Crystal & Case & Method & Remark & Result \\
\hline
short-circuited Mo(110)/Hf$_{0.5}$Zr$_{0.5}$O$_2$(001)/Mo(110) capacitor with a polar Pca2_1 film & 8 cation planes thick, ordered alloy, bcc Mo strained to fit the film, abrupt single-domain model, polarization counted from cubic fluorite, with 1/2 O removed and 1/2 N added for each outermost cation at its top interface, at the top electrode & TASK on r²SCAN+rVV10 geometries & the same calculation in r2SCAN+rVV10 missed its lab check; includes any change in the interface's bonding & change in electron Schottky barrier height on polarization reversal (P away from minus toward the electrode) 0.17 eV \\
isolated ZrO$_2$(111) slab of 5 cation planes built from the cubic P$\bar{4}$3m phase & H$_2$O coverage of 4 per 45 Å² on each side & LDA on r²SCAN+rVV10 geometries & not checked against measurements & parent bulk phase energy with the monoclinic (P21/c) bulk set to zero 65.1 meV per cation \\
amorphous In-Ga-Zn oxide (In:Ga:Zn = 3:1:2) & In atom (bonded to 6 O at 2.05 to 2.35 Å), defect-free, quenched sample 6 & HSE06 on r²SCAN geometries & such values missed their lab check, which had only other elements; a learned potential made the glass & ¹¹⁵In quadrupolar coupling constant C_Q -307 MHz \\
methylated amorphous SiO$_2$ with 2.8 × 10¹⁴ Si-CH$_3$/cm² and 1.4 × 10¹⁴ OH/cm² (SiOCH model) & reaction C3H9Si* + H2 → C3H10Si + H* at a full inhibitor layer of (dimethylamino)trimethylsilane (bound by SiMe3(NMe2) + H* → SiC3H9* + C2H7N; 0.7 per nm²), 1.45 nm² periodic slab, gas held at 10 Pa & transition-state theory on HSE06-D3(BJ)//r²SCAN+rVV10 & r2SCAN+rVV10 missed its lab check on layers' densities and losses; one patch of a glass that a learned potential made; the slab may have a lower form & log10 of the net rate per site in s⁻¹ at 150 °C, for this reaction in the absence of competing ones -28.5; log10 of the net rate per site in s⁻¹ at 250 °C, for this reaction in the absence of competing ones -22.5; log10 of the net rate per site in s⁻¹ at 350 °C, for this reaction in the absence of competing ones -18.5; log10 of the net rate per site in s⁻¹ at 450 °C, for this reaction in the absence of competing ones -15.6 \\
gas-phase electron-impact dissociative ionization e + Ru(CO)$_4$ → Ru(CO)$_3$⁺ + CO + 2e & - & B2GP-PLYP-D3(BJ)//ωB97X-D3(BJ) & not checked against measurements & thermochemical threshold E$_{th}$(0 K) 9.61 eV \\
InGaZnO$_4$ (amorphous, quench rate = 3 K/ps) & O atom (bonded to 2 Ga and 1 Zn; 3.79 Å from the defect) at an O vacancy holding one H (charge -1; as H on metal; the missing O was bonded to 3 In; nearest metals In at 1.9 Å, In at 1.9 Å, In at 2.0 Å, Zn at 2.9 Å and Ga at 3.5 Å) & DFT-r2SCAN & not checked against measurements; a learned potential made the glass; metals trap two of the electrons, and in HSE06 such forms are almost never as stable as charge +1; includes a lasting rearrangement of the glass; without the cell's charged background, about 0.2 eV higher per unit of positive charge; with the core hole its sign may differ & O 1s BE shift (initial state only) vs. mean O BE of the defect-free film 0.06 eV; initial-state oxygen 1s core-electron binding energy minus that of the same atom without the defect -0.25 eV \\
surface reaction NiCl$_2$(ads) + SiH$_3$(ads) → NiCl(ads) + SiH$_3$Cl(ads) on Si-terminated NiSi$_2$(111) & - & harmonic transition-state theory on RPBE//rev-vdW-DF2 & the saddle is only one stage's, and another may be higher; DFT didn't follow the whole path & log10 of the forward rate constant in s⁻¹ at 200 °C, per site at unit coverages 3.0; log10 of the forward rate constant in s⁻¹ at 300 °C, per site at unit coverages 4.5; log10 of the forward rate constant in s⁻¹ at 400 °C, per site at unit coverages 5.6; log10 of the site-normalized backward rate constant in s⁻¹ at unit coverages, 300 °C 2.7 \\
gas-phase protolysis CoCp(CO)2 + CH3OH → Co(CH3O)(CO)2 + CpH & - & ωB97M-V//ωB97X-D3(BJ) & this method missed its lab check on activation energies; the saddle lies below the separated products & transition-state enthalpy relative to the separated reactants at 298 K for the triplet pathway 104.6 kJ mol⁻¹ \\
the gas-phase dissociative electron attachment e⁻ + FeF2 → FeF + F⁻ & - & ωB97M-V//ωB97X-D3(BJ) & not checked against measurements; a ground state's spin is unsure & thermochemical threshold E$_{th}$(0 K) 2.48 eV \\
bare Rh(111) surface & O atom (bonded to H, and to 3 Rh of the surface) of intact adsorbed OH, adsorbed at an areal density of 1.01/nm² & r²SCAN on r²SCAN+rVV10 geometries & - & Bader charge on O in the ground state -1.15 e; Bader atomic charge q(O) in the core-hole final state, hole charge counted -1.01 e; adsorbate Bader electron gain in the core-hole state (overstates charge transfer) 0.53 \\
Co(CO)$_3$(NO)* on Al/Co-terminated CoAl(110) & - & rev-vdW-DF2 & some starts fell apart, so it may be short-lived & minimum bond length from adsorbed-species oxygen to surface cobalt 1.99 Å; d$_{max}$(Co-C) within the adsorbate 2.07 Å; d$_{max}$(C-O) within the adsorbate 1.18 Å; r(Co–N) within the adsorbate 1.98 Å; r(N–O) within the adsorbate 1.47 Å \\
bare Pt(111) & reaction MoCl5 → MoCl4* + Cl* at a full inhibitor layer of (dimethylamino)trimethylsilane (bound by SiMe3(NMe2) → SiC5H14N* + ½ H2; 1.8 per nm²), less one molecule per cell,, 1.67 nm² cell & r²SCAN+rVV10 & an unconfirmed saddle & q$_B$(reacting Mo, TS) from Bader charge analysis 1.68 e; q$_B$(reacting Cl, TS) from Bader charge analysis -0.44 e \\